First-principles data

Mg₄ZnCdS₆ (C2/m), at 15 GPa / DFT-LDA / theoretical band gap 1.64 eV
CaCu₄In (F4̄3m), +1.5% uniaxial strain along [001], other dimensions held / HSE03 / theoretical band gap 0.00 eV
YInO₃ (yttrium indate) (Pnma), -0.8% biaxial strain in the (010) plane / r2SCAN+D3(BJ) / energy relative to the unstrained cell 1.352 meV/atom / mean in-plane stress, positive in tension -2.124 GPa
PbSc₂S₄ (R3̄m) / rVV10 / lowest optical phonon at the zone centre (negative if imaginary) 60.11 cm⁻¹
MgNiPtZn (F4̄3m) / GGA-PBEsol (remark: without LO-TO splitting) / highest zone-center phonon frequency 321 cm-1
ordered HfRhAs₀.₅P₀.₅ (P4̄m2) / PBEsol+DMFT / largest lasting moment of a d shell in the paramagnet 0.032 μB / largest instantaneous moment of a d shell 1.186 μB
HfSnO₄ (C2/c), +1.5% biaxial strain in the (100) plane, other dimensions held / DD-r2SCANH / theoretical smallest direct gap 5.650 eV
Ga₂PbBr₆ (R3), -1.5% biaxial strain in the (0001) plane / rVV10 / volume 32.5 Å³/atom
KZrO₃ (C2/m) / GGA-PBEsol / lowest optical phonon at the zone centre (negative if imaginary) 93.66 cm⁻¹ / mean electronic relative permittivity 3.961 / long-wavelength refractive index (mean over directions) 1.990
CsCaLaCl₆ (P312) / PET-MAD-S 1.6 (machine-learned potential) / elastic constant C44 6.52 GPa / Poisson's ratio (Hill average) 0.309 / longitudinal speed of sound in a polycrystal 2.680 km/s / transverse speed of sound in a polycrystal 1.408 km/s / elastic Debye temperature 139.3 K
Mg₂ZnAl₆ (C2/m) / GGA-PBEsol / density of states within about 0.2 eV of the Fermi level 0.343 states/eV per atom
MgGe2O5 (Cmcm) / DD-r2SCANH / theoretical band gap 5.86 eV
La2YInN (P4/mmm) / r²SCAN (remark: doubtful: the cell and its end members may not have kept one structure) / energy of mixing from La3InN and Y3InN in the Pm-3m structure 37.04 meV/atom
SrMgOTe (P6₃mc) / HSE (remark: without LO-TO splitting) / highest zone-center phonon frequency 653 cm-1
InAl4As4Sb (I-4m2) / PET-MAD-S 1.6 (machine-learned potential) / shear modulus (Hill average) 33.62 GPa / Young's modulus (Hill average) 85.29 GPa / elastic constant C11 112.0 GPa / elastic constant C12 25.51 GPa / elastic constant C13 46.47 GPa / elastic constant C33 91.65 GPa
In₂GaP₂As (P3m1) / r²SCAN / lattice constant a 4.116 Å / lattice constant c 10.14 Å / density 4.871 g/cm³ / mean distance to the nearest neighbour 2.497 Å